First-principles data

Formula; Symmetry; Functional; Remark; Formation energy per atom [eV/atom]
Hf6Fe5Co; Immm; WC; doubtful: it includes the strain energy of another functional's geometry; -0.33
orthorhombic Ta₆V₂Pd; Immm; PET-OMat-S (machine-learned potential); -; -0.07
MgScCuZn; F-43m; PET-OMat-S (machine-learned potential); -; -0.26
monoclinic ordered AgAl₀.₂₅In₀.₇₅Se₂; C2; PET-OMat-S (machine-learned potential); -; -0.47
Sc4P3N; Pm-3m; PBEsol; -; -1.41
hexagonal IrCu₃; P6₃/mmc; optB88-vdW; doubtful: it includes the strain energy of another functional's geometry; 0.19
orthorhombic Ti₂IrRh; Cmcm; PBEsol; -; -0.80
Cs3KIn6; I-4m2; LDA+SOC; -; -0.22
monoclinic LiTlHgTe₂; C2/m; HSE06; -; -0.54
triclinic Cd₃Hg₃S₄Se₂; P1; PBEsol; -; -0.42
monoclinic Ca₂Ni₃O₈; C2/m; r2SCAN+rVV10; -; -1.75
orthorhombic Ni₃Ag₃Au₂In₁₆; I222; LDA; doubtful: it includes the strain energy of another functional's geometry; -0.08